Simulation summary

LaInGeS4 [P21], Sb on Ge's site, in the growth that favours it most | r2SCAN+rVV10 with HSE06 band edges | formation energy ΔEf with the Fermi level at the center of the bandgap: 1.06 eV